TaNb3Co6Cu2 (space group Cm), neutral O interstitial, 36-atom cell | GGA-PBEsol | density of states within about 0.4 eV of the Fermi level 1.148 states/eV per atom
H3LiO6Si2 (space group Fdd2, orthorhombic) | MACE-MPA-0 (machine-learned potential) | shear modulus (Hill average) 26.21 GPa | Young's modulus (Hill average) 61.31 GPa | highest zone-centre vibration of the computed cell 3532 cm⁻¹ | Poisson's ratio (Hill average) 0.170 | longitudinal speed of sound in a polycrystal 5.567 km/s | transverse speed of sound in a polycrystal 3.512 km/s
cadmium silicon diphosphide (CdSiP2) (space group I-42d, tetragonal), molybdenum atom occupying a cadmium lattice site (Mo_Cd), 1/10 substitution | HSE | lattice constant a 5.639 Å | lattice constant c 10.58 Å | mean distance from the doped site to its 4 nearest neighbours 2.374 Å | change in volume per atom -1.000 %
AlSiSrZn2 (space group I4mm, tetragonal) | HSE12s | density of states within about 0.4 eV of the Fermi level 0.200 states/eV per atom
Pd5CuAl6 (space group P2/m), neutral O interstitial, 24-atom cell | GGA-PBEsol | largest shift of a host atom 0.449 Å
Al3InP2Sb2 (space group P3m1, trigonal) | LDA (remark: doubtful: the gap is so narrow that the bands may be inverted) | hole mass (harmonic mean over directions) 0.212 m_e
In4NbRh5 (space group P4/mmm, tetragonal) | WC | calculated band gap 0.00 eV
C2GaSeTi4 (space group P-6m2, hexagonal) | r²SCAN | calculated band gap 0.00 eV
antimony selenide iodide (SbSeI) (space group Pnma, orthorhombic), tellurium atom occupying an iodine lattice site (Te_I), Te doping level: 12.5% | r2SCAN+D3(BJ) | net spin moment of the cell 0.999 μB | largest spin moment on one atom 0.404 μB
Sc2InS4 (space group I41/amd) | GGA-PBEsol | density of states within about 0.4 eV of the Fermi level 0.394 states/eV per atom
C4Si3Ti (0 1 0) surface (space group Cm, monoclinic), 7.8 Å thick film | r²SCAN | ionization potential 4.96 eV
rock-salt indium monophosphide (space group Fm-3m, cubic), scandium atom occupying an indium lattice site (Sc_In), 1/16 substitution | r²SCAN | density of states within about 0.4 eV of the Fermi level 0.446 states/eV per atom
NiPd3Pt4 (space group C2/m, monoclinic), neutral platinum vacancy (V_Pt) (next to 3 Ni, 5 Pd and 4 Pt), 32-atom simulation cell, with respect to the elemental phases | GGA-PBEsol | formation energy 1.45 eV
La2MgO6Sn (space group R-3, rhombohedral), hafnium atom occupying a lanthanum lattice site (Hf_La), 1/6 substitution | GGA-PBEsol | net spin moment of the cell 1 μB | largest spin moment on one atom 0.306 μB
TiW2 (0 0 1) surface (space group I4/mmm, tetragonal), 9.5 Å thick film | HSE | density of states within about 0.2 eV of the Fermi level 1.119 states/eV per atom
ZnCrAlS4 (space group Imma), Ga substituting for Al, 1 in 4 | r²SCAN | calculated widest gap near the Fermi level 1.487 eV | calculated gap between filled and empty levels 1.487 eV